Simulation summary

When the (Zr_Al–V_N) defect complex in wurtzite aluminium nitride (charge +1, spin 1/2, about Cs symmetry, nucleus: Al with 3 N at 1.86 to 1.90 Å, 3.04 Å from the atom with the most spin, mean of 2 alike) is calculated with PBEsol on HSE06 geometries (remark: the isotropic part lacks core polarization), the a_iso(²⁷Al) is 20.1 MHz and the ²⁷Al dipolar hyperfine coupling b (A∥ = a_iso + 2b) is 3.98 MHz.
We ran r²SCAN on HSE06 geometries on F on O's site next to Mg on Al's site in alpha-Al2O3 (R-3c) (charge +1, spin 1/2, about C1 symmetry, nucleus: Al with 6 O at 1.85 to 1.95 Å, 1.94 Å from the atom with the most spin) (remark: HSE06, which gave the structure, may spread the hole too far; the isotropic part lacks core polarization) and found that its a_iso(²⁷Al) is -13.5 MHz and its ²⁷Al dipolar hyperfine coupling b (A∥ = a_iso + 2b) is 0.61 MHz.